According to r2SCAN, Sn₂Ir₂Zn(101̄1) (P3̄m1, trigonal) (12.4 Å thick layer) has a theoretical band gap of 0.0 eV.
At the sX-LDA level, ZrRb₂Cl₂I₄(001) (C2/m, monoclinic) (12.8 Å thick layer) shows a theoretical minimum direct energy gap of 2.627 eV.